monoclinic HfO₂(1̄11) hydroxylated to 2.3 bridged and 2.3 terminal OH groups/nm², C atom (bonded to H and 2 C) of intact adsorbed acetylacetone (enol), coverage 0.76 per nm² by r²SCAN on r²SCAN+rVV10 geometries (remark: at best metastable, as a reacted form is lower; a bond of the surface opens) -> ground-state QTAIM charge of C 0.03 e, final-state partial charge on C from Bader analysis, including the charge of the core hole -1.19 e, Bader electrons gained by the adsorbate upon core-hole creation (overestimates the charge transfer) 0.22
Pd2Si in P-62m, 0.2 at.% excess Si by RPBE + dilute-defect thermodynamics (remark: the same calculation in r2SCAN missed its lab check on diffusion in compounds; a lower path may exist; may depend on the cell's size; the crystal distorts easily, so it may depend on the cell) -> total effective activation energy for diffusion perpendicular to the c axis by vacancy pairs (divacancies) at 300 °C, formation plus migration 2.99 eV
bare Ge(100), with buckled dimers (p(2×2)), O atom (bonded to Mo) of intact adsorbed MoO2Cl2, coverage 0.78 per nm² by HSE06 ΔSCF on r²SCAN+rVV10 geometries (remark: its lab check passed, but had no case like this; less sure, as electrons probably drifted into a level that the hole pulls down) -> O 1s core-level binding energy (CLBE, from the surface's pre-adsorption vacuum level, aligned to one measured peak) 535.70 eV
*CCHCHCHCO + *O → *CCHCCHCO + *OH on Co(0001) by optB88-vdW//rev-vdW-DF2 (remark: the same calculation in rev-vdW-DF2 missed its lab check) -> barrier height from the separately adsorbed reactants 1.48 eV
otherwise clean Si(001)-2×1, with its top three layers of Ge, reaction Cl* + H* → HCl(g) (recombinative desorption) at neighbouring atoms of two dimers in one row (Ge-Cl and Ge-H), 2.36 nm² cell by r²SCAN+rVV10 -> transition-state interatomic distance of the Cl–H bond made in the reaction 1.41 Å, TS bond length of the Ge–H bond that is cleaved 2.09 Å, TS bond length of the Ge–Cl bond that is cleaved 2.60 Å, lower bound on the imaginary frequency of the transition state 31 cm⁻¹
zinc-blende AlAs in F-43m, interstitial B, in the growth that favours it most, with chemical potentials relative to the elements of -0.05 eV for B by r²SCAN with HSE06 band edges (remark: a lower state may be missing; not checked against measurements) -> formation energy E_f of the defect with charge +2 for a Fermi level at the top of the valence band 3.10 eV, formation energy E_f of the defect with charge +1 for a Fermi level at the top of the valence band 3.32 eV, formation energy E_f of the defect with charge 0 for a Fermi level at the top of the valence band 4.63 eV, formation energy E_f of the defect with charge -1 for a Fermi level at the top of the valence band 6.28 eV, formation energy (EF = Eg/2) 4.37 eV
(100) silicon with a 2×1 dimer reconstruction and every dimer atom singly H-terminated, etch step (*O)(*Si)(*SiH)SiH + HCl(g) → (*O)(*SiH)SiHCl + *SiH (HCl breaking the Si-Si back bond; O inserted in one of its back bonds), 1.18 nm² cell by HSE06-D3(BJ)//r²SCAN+rVV10 with a ωB97M-V cluster correction (remark: not checked against measurements) -> initial-state adsorption energy Ead (negative for binding) -0.19 eV, E_rxn (product minus isolated reactants) -0.98 eV
ion-pair production in the gas phase (e + BH₂Br → BH₂⁺ + Br⁻ + e) by r²SCAN-D4//ωB97X-D3(BJ) (remark: not checked against measurements) -> minimum energy thermochemically required for the reaction at 0 K 9.72 eV
amorphous oxide with a metal composition of In:Ga:Zn = 5:1:3, O atom (bonded to 1 Ga and 2 Zn; 3.10 Å from the defect) at interstitial H (charge -1; as H on metal; nearest metals Zn at 1.6 Å, Zn at 1.7 Å, Zn at 2.9 Å, In at 2.9 Å and Ga at 3.0 Å) by r²SCAN (remark: not checked against measurements; a learned potential made the glass; usually not the lowest form at this charge; without the cell's charged background, about 0.2 eV higher per unit of positive charge; with the core hole its sign may differ) -> initial-state O 1s core-level binding energy shift relative to the O average in the defect-free film -0.27 eV, initial-state contribution to the O 1s binding energy shift, referenced to the same atom with no defect present 0.07 eV
h-boron nitride, Ta interstitial by DD-RSH-CAM -> distance between Ta and its nearest neighbor N in the +3 charge state 2.28 Å, distance between Ta and its nearest neighbor N in the +2 charge state 2.31 Å, distance between Ta and its nearest neighbor N in the +1 charge state 2.30 Å, distance between Ta and its nearest neighbor B in the 0 charge state 2.31 Å, distance between Ta and its nearest neighbor B in the -1 charge state 2.31 Å
amorphous InGaZnO₄ (a-InGaZnO₄), O atom (bonded to 2 In, 1 Ga and 1 Zn; 3.34 Å from the defect) at interstitial H (charge -1; as a hydroxyl; nearest metals Zn at 2.3 Å, Ga at 2.4 Å, Zn at 2.6 Å, Ga at 2.7 Å and Zn at 2.7 Å) by HSE06 on r²SCAN geometries (remark: such values missed their lab check; a learned potential made the glass; the structure isn't a minimum in HSE06; it may ionize in a larger cell; metals trap two of the electrons, and in HSE06 such forms are almost never as stable as charge +1; includes a lasting rearrangement of the glass) -> nuclear quadrupole coupling constant C_Q of ¹⁷O 3.81 MHz
OH-terminated m-ZrO₂(1̄11) (4.5 bridging OH nm⁻²), N atom (in C6H18N3Zr; bonded to 2 C and Zr) of the adsorbed product of the step O-H* + Zr(NMe2)4 → O-Zr(NMe2)3* + HNMe2, coverage 0.75 per nm² by PBEsol ΔSCF on r²SCAN+rVV10 geometries (remark: not checked against measurements; the product may have lower forms) -> N 1s CLS (reference: N coordinated to 2 C and 1 Zr in a free Zr(NMe2)4 molecule) -0.55 eV
reaction iPr-amd* → CH3CH(CH3)NCCH3* + CH3CH(CH3)N* on Ni/Si-terminated NiSi(111), iPr-amd: N,N'-diisopropylacetamidinate by harmonic transition-state theory on rev-vdW-DF2 (remark: this method missed its lab check on barriers) -> log10 of the rate constant of the forward reaction in s⁻¹ at 200 °C 8.0, log10 of the rate constant of the forward reaction in s⁻¹ at 300 °C 8.9, log10 of the rate constant of the forward reaction in s⁻¹ at 400 °C 9.5, 300 °C reverse rate constant per site at unit coverages, log10(k/s⁻¹) 1.6
amorphous oxide of Ga and Zn in the atomic ratio 5:1, Ga atom (bonded to 4 O; 3.81 Å from the defect) at interstitial H (charge -1; as a hydroxyl; nearest metals Zn at 2.4 Å, Ga at 2.4 Å, Ga at 2.9 Å, Ga at 3.1 Å and Ga at 3.6 Å) by LAK on r²SCAN geometries (remark: such values missed their lab check; a learned potential made the glass; metals trap two of the electrons, and in HSE06 such forms are almost never as stable as charge +1; includes a lasting rearrangement of the glass) -> ⁷¹Ga quadrupole coupling C_Q (eQV_zz/h) 31.8 MHz
gas-phase reaction Si3H8 + H2O → SiH2(SiH3)(OH) + SiH4 by transition-state theory on ωB97M-V//PBE0-D3(BJ) (remark: not checked against measurements; the barrier from the reactants' complex may be much higher) -> log10(k′/s⁻¹), with k′ the pseudo-first-order rate constant at 100 Pa co-reactant and 200 °C -14.8, log10(k′/s⁻¹), with k′ the pseudo-first-order rate constant at 100 Pa co-reactant and 300 °C -11.7, log10(k′/s⁻¹), with k′ the pseudo-first-order rate constant at 100 Pa co-reactant and 400 °C -9.5
the (10-17)[1-210] symmetric tilt grain boundary in hcp Ru by GGA-PBEsol (remark: the same calculation in r2SCAN missed its lab check) -> σGB (grain boundary energy) 1.858 J m⁻²
dissociation of adsorbed SiCl₃ into adsorbed SiCl₂ and an adsorbed Cl atom on Si-terminated IrSi(011) (axes b < a < c) by harmonic transition-state theory on r²SCAN+rVV10//rev-vdW-DF2 (remark: the same calculation in rev-vdW-DF2 missed its lab check on barriers) -> log10 of the rate constant of the forward reaction in s⁻¹ at 200 °C 12.4, log10 of the rate constant of the forward reaction in s⁻¹ at 300 °C 12.4, log10 of the rate constant of the forward reaction in s⁻¹ at 400 °C 12.5, 300 °C reverse rate constant per site at unit coverages, log10(k/s⁻¹) 5.4
single Cu adatom on a pseudomorphic Ni bilayer on Cu(111) by GGA-PBEsol (remark: the same calculation in r2SCAN+rVV10 missed its lab check on metal adatoms; the added element's arrangement is assumed) -> adatom binding energy relative to the free atom (negative = bound) -3.405 eV
amorphous oxide with a metal composition of In:Ga:Zn = 3:1:1, O atom (of a hydroxyl; neighbours Ga at 2.03 Å (which has 6 O), In at 2.18 Å (4 O), In at 2.22 Å (6 O); H at 0.971 Å; 0.97 Å from the defect) at interstitial H (charge -1; as a hydroxyl; nearest metals Ga at 2.3 Å, In at 2.5 Å, In at 2.5 Å, In at 2.8 Å and Ga at 2.9 Å) by r²SCAN (remark: not checked against measurements; a learned potential made the glass; it may ionize in a larger cell; metals trap two of the electrons, and in HSE06 such forms are almost never as stable as charge +1; includes a lasting rearrangement of the glass; without the cell's charged background, about 0.2 eV higher per unit of positive charge; with the core hole its sign may differ) -> initial-state O 1s core-level binding energy shift relative to the O average in the defect-free film 0.81 eV, initial-state contribution to the O 1s binding energy shift, referenced to the same atom with no defect present 1.15 eV
SiH₂Cl_ads → SiHCl_ads + H_ads on silicon-terminated TiSi₂(111) with the C54 structure by r²SCAN+rVV10//rev-vdW-DF2 (remark: the same calculation in rev-vdW-DF2 missed its lab check) -> transition-state energy relative to the adsorbed reactant 0.21 eV
RhSi (rhodium monosilicide) in Pnma, free-standing (001) slab, 0.64 nm thick,, 8 atomic layers, both faces Si-terminated and cut 0.93 Å above the next Rh layer, 300 K, current along [100] by PBEsol + non-self-consistent spin-orbit coupling on rescaled r²SCAN geometries (remark: not checked against measurements) -> ballistic Landauer conductance per unit width at μ − EF = -0.2 eV 2.22 G₀/nm, ballistic Landauer conductance per unit width at μ − EF = -0.1 eV 2.86 G₀/nm, ballistic Landauer conductance per unit width at μ − EF = +0.1 eV 1.98 G₀/nm, ballistic Landauer conductance per unit width at μ − EF = +0.2 eV 1.76 G₀/nm
wurtzite gallium mononitride in P6₃mc, defect pair of B on the Ga site and F on the N site, charge 0, C3v symmetry, local vibrational mode: the highest of 5 by PBEsol at r²SCAN's lattice -> harm. freq. 905 cm⁻¹
dissociative electron capture by gaseous RuH₂ to give RuH + H⁻ by CCSD(T)//ωB97X-D3(BJ) (remark: not checked against measurements) -> minimum energy thermochemically required for the reaction at 0 K 1.90 eV
hydroxylated rutile SnO2(110), with 4.7 terminal OH and 4.7 bridging OH per nm², after replacing 4.7 OH per nm² by Cl, reaction OH(surface) + 1/2 Cl2(g) → Cl(surface) + 1/2 O2(g) + 1/2 H2(g), 1.29 nm² cell by rev-vdW-DF2//r²SCAN+rVV10 (remark: not checked against measurements; sensitive to the slab's thickness) -> mean energy change of the reaction on going from zero to this coverage 1.31 eV
Br/V_C-graphene (one Br atom, single vacancy, free-standing sheet), at the transition state for passing through by r²SCAN+rVV10 -> total magnetization 1 μB
β-trisilicon tetranitride, interstitial Si, net spin 1 μB at charge +3 and 0 μB at charge +2, in a metastable form at charge +2 by r²SCAN (remark: one charge would lose its carrier to a band; this method missed its lab check) -> E(3+/2+) - E_VBM -0.22 eV, E_CBM - E(3+/2+) 5.21 eV
dissociative electron capture by gaseous Hf(O)H to give HfO + H⁻ by r²SCAN-D4//ωB97X-D3(BJ) (remark: not checked against measurements) -> minimum energy thermochemically required for the reaction at 0 K 1.99 eV
amorphous oxide with a metal composition of In:Ga:Zn = 1:3:6, O atom (bonded to 1 In and 2 Zn; 2.55 Å from the defect) at an O vacancy holding one H (charge -1; as H on metal; the missing O was bonded to 1 In, 2 Ga and 1 Zn; nearest metals Ga at 1.7 Å, Ga at 1.7 Å, Zn at 1.9 Å, In at 2.6 Å and Ga at 3.2 Å) by LAK on r²SCAN geometries (remark: such values missed their lab check; a learned potential made the glass; metals trap two of the electrons, and in HSE06 such forms are almost never as stable as charge +1) -> nuclear quadrupole coupling constant C_Q of ¹⁷O -3.06 MHz
the reaction Al(N(CH3)2)Br* → AlBr* + N(CH3)2* on Al/Sc-terminated Al3Sc(111) by RPBE//rev-vdW-DF2 (remark: this method puts whole depositions too far uphill) -> ΔE of reaction with adsorbates at infinite separation 0.29 eV
gaseous In(SiH3)3, name: tris(silyl)indium by ωB97X-D3(BJ) -> charge on the In atom from Hirshfeld population analysis (HPA) 0.32 e, Hirshfeld charge on each silyl ligand -0.11 e
•Si≡Si_2O centre near the interface of Si(001)/SiO₂/La:HfO₂, 0.4 Å into the Si from interface 4, the lower (001) face of Si against SiO2, total charge 0, reaction: Si• + H2 → Si-H + H by r²SCAN (remark: one path at one site in one model; the released atom ends up bonded, not free; the same calculation in HSE06 missed its lab check) -> initial-state energy, EIS, with the lone neutral dangling bond and H₂ in the gas phase as the energy zero -0.04 eV, apparent reaction barrier measured from the isolated neutral dangling bond and gaseous H₂ 0.99 eV, energy of the reaction-path end point relative to the neutral dangling bond and H₂ at infinite separation -0.55 eV, reaction energy at infinite separation of reactants and products 1.00 eV
an isolated pair of neutral H and Ru atoms, lowest electronic state found, relative to the separate atoms by scalar-relativistic PBE0 (remark: not checked against measurements) -> interaction energy ΔE_int at 0.6 Å 58.62 eV, interaction energy ΔE_int at 0.7 Å 32.41 eV, interaction energy ΔE_int at 0.8 Å 17.85 eV, interaction energy ΔE_int at 0.9 Å 9.401 eV, interaction energy ΔE_int at 1 Å 4.330 eV, interaction energy ΔE_int at 1.1 Å 1.245 eV